DFT results

Formula & Space group & Case & Theory & Remark & Result & experimental value \\
\hline
YAg$_4$Zn$_2$ & #139 & (211) face & r2SCAN & - & vacuum work function 3.96 eV & - \\
Dion–Jacobson perovskite RbSr$_2$Nb$_3$O$_{10}$ & - & - & TASK & - & theoretical direct–fundamental bandgap difference (TASK) 0.32 eV & - \\
Hf$_2$CoAl$_8$ & #123 & - & r2SCAN & - & rms Fermi velocity 6.20 10⁵ m/s; plasma frequency along the a axis 5.23 eV; plasma frequency ω$_p$ along b 5.23 eV; Drude plasma frequency for E ∥ c 2.25 eV & - \\
Pd2PtAg & Cmmm & pair: Ag Pt & PET-MAD scaled to rev-vdW-DF2, in a cluster expansion on structures that the potential relaxed and DFT didn't & - & disordering temperature T$_{dis}$ (DFT-scaled MLIP-CE) 1130 K; temperature of complete disorder from a cluster expansion fitted to a machine-learned potential and scaled to DFT 1200 K; degree of antisite disorder at T = 1000 K from an ML-potential cluster expansion rescaled to DFT 8.5 %; DFT-scaled ordering energy (ML potential cluster expansion) 34 meV/atom & - \\
Al$_2$CS & #33 & - & r2SCAN & - & ε$_∞$ (r2SCAN) 6.01 & - \\
TiNiSb & F-43m & gap: HSE06, wavelength: 365, period: 100, width: 30, height: 150 & Meep, on PBEsol & - & extinction ratio of the wire-grid polariser at a wavelength of 365 nm 36.8 dB; wire-grid polarizer transmittance at 365 nm 63 % & - \\
Ti4GeC3 & P63/mmc & - & r2SCAN & - & mean imaginary relative permittivity ε″ due to interband transitions in the 800–2500 nm range 27.7; average C$_{abs}$/V of a small sphere in water (λ = 700–1350 nm) 4.7 μm² per μm³; average C$_{abs}$/V of a small sphere in water (λ = 400–700 nm) 13.3 μm² per μm³ & - \\
CsBiZnTe3 & Cmcm & - & r2SCAN+rVV10 & - & E$_f$ -0.69 eV atom⁻¹ & - \\
ordered Mg$_{0.5}$Zn$_{0.5}$O & #156 & - & B3LYP & - & theoretical E$_g$ 3.85 eV & Mg0.5Zn0.5O (alloy): band gap = 4.5 eV (film, metastable solid solution) \\
TmCuIn$_2$ & #139 & - & r2SCAN & - & 300 K resistivity of 8-nm-wide square nanowires from r2SCAN, corrected for spin-orbit interaction where applicable 29.1 micro-ohm cm; Drude relaxation time at 300 K (r2SCAN, with any spin-orbit correction) 14.7 fs; phonon-limited resistivity at 77 K from the Ziman formula (r2SCAN, including any spin-orbit correction) 2.75 micro-ohm cm; r2SCAN plasma energy including any spin-orbit correction 4.98 eV; relative temperature coefficient of the electron-phonon resistivity, d(ln ρ)/dT, at 300 K 0.345 % per K; r2SCAN electrical resistivity anisotropy ratio (max/min, including any SOC correction) 2.13 & - \\
La2Cu2Cd & Cmmm & - & r2SCAN & - & magnetization M 0.00 μB per atom & - \\
BiGaTe & Pnma & - & r2SCAN+rVV10 & - & bulk elastic modulus 29 GPa & - \\
BaCo$_2$(PO$_4$)$_2$ & #147 & gap: own, wavelength: 589, thickness: 500 & r2SCAN+U with independent particles and r2SCAN+U's gap, where absorption reaches 1 per μm & by direct transitions alone, 0.10 eV above the indirect gap & optical absorption edge taken at α = 1 μm⁻¹ 4.11 eV & - \\
BiVO$_4$ (bismuth vanadate) & #52 & - & r2SCAN+rVV10 & - & theoretical smallest valence-to-conduction band separation at the same k-point 2.58 eV & - \\
BaGaGe & #194 & - & r2SCAN & - & D$_{calc}$ 5.55 g/cm3; energy above the convex hull of competing phases -6 meV/atom; crystal binding energy relative to isolated atoms 3.57 eV atom⁻¹; density of states at the Fermi energy 0.45 per eV per atom & - \\
CrF$_3$ (chromium(III) fluoride) & #167 & - & HSE06 & - & Λ at κ$_{cum}$/κ$_L$ = 0.5 (HSE06 phonon BTE, 300 K) 17.6 nm; relative weight of the four-phonon channel in the scattering of phonons that carry heat, from HSE06-based Boltzmann transport at 300 K 7.8 % & - \\
CuNiMnO4 & P4322 & temperature: 300, grain: 20 & Boltzmann equation in PET-OMat, on a structure that the potential relaxed and DFT didn't & - & mean ratio of phonon linewidth to phonon frequency at 300 K from the Boltzmann equation with MLIP force constants 1.70 %; relative weight of the Wigner coherence term in κ$_{lat}$ at 300 K (BTE with an ML interatomic potential) 6.82 %; fraction of the scattering of heat-carrying phonons arising from four-phonon (4ph) processes at 300 K in a Boltzmann transport calculation with a machine learning interatomic potential (MLIP) 5.4 %; cutoff MFP giving half of the total lattice thermal conductivity at 300 K by the BTE with a machine-learned force field 52.3 nm & - \\
Cu$_3$Cr$_3$Te$_8$ & #166 & - & r2SCAN & - & magnetization M 0.00 μB per atom & - \\
MgV2O4 & I41/a & - & Boltzmann equation in r2SCAN+U & without scattering by spins & κ$_{lat}$ anisotropy ratio (max/min) at 300 K from BTE calculations using r2SCAN with a Hubbard U correction 1.04; lattice thermal conductivity along the least conductive direction at 300 K (BTE, r2SCAN+U) 34.83 W/m·K; κ$_l$,avg at T = 300 K from r²SCAN+U 35.31 W/m·K & - \\
Ag2CdGeSe4 & Pc & - & r2SCAN+rVV10 & - & ε$_s$ 10.7 & - \\
MgGeO$_3$ (magnesium metagermanate) & #15 & temperature: 300 & Boltzmann equation in PET-MAD, on a structure that the potential relaxed and DFT didn't & - & average lattice thermal conductivity at 300 K from the Boltzmann transport equation with a machine-learned potential 12.28 W/m·K; lattice thermal conductivity along the most conductive direction at 300 K from the Boltzmann transport equation with a machine-learned potential 17.64 W/m·K; MLIP-BTE phonon thermal conductivity at 300 K, minimised over all directions 9.19 W/m·K; highest-to-lowest directional ratio of lattice thermal conductivity κ$_l$ at 300 K obtained by solving the BTE with a machine learning potential (MLP) 1.92; average lattice thermal conductivity without isotope scattering at 300 K from the Boltzmann transport equation with a machine-learned interatomic potential 12.62 W/m·K; mean ratio of phonon linewidth to phonon frequency at 300 K from the Boltzmann equation with MLIP force constants 1.13 % & - \\
orthorhombic palladium monosilicide & - & - & r2SCAN & - & 300 K resistivity of 8-nm-wide square nanowires from r2SCAN, corrected for spin-orbit interaction where applicable 20.4 micro-ohm cm; Drude relaxation time at 300 K (r2SCAN, with any spin-orbit correction) 11.0 fs; phonon-limited resistivity at 77 K from the Ziman formula (r2SCAN, including any spin-orbit correction) 2.36 micro-ohm cm; r2SCAN plasma energy including any spin-orbit correction 5.47 eV; temperature coefficient of the phonon-limited resistivity at 300 K (r2SCAN, with any spin-orbit correction) 0.367 % per K; resistivity anisotropy ρ$_{max}$/ρ$_{min}$ 1.39 & - \\
CsSmMnSe$_3$ & #63 & (010) face & r2SCAN+rVV10 & - & γ$_{surf}$ 0.37 J/m2 & - \\
Ba$_2$InO$_3$Cl & #129 & - & HSE06 & - & theoretical smallest valence-to-conduction band separation at the same k-point 4.19 eV & - \\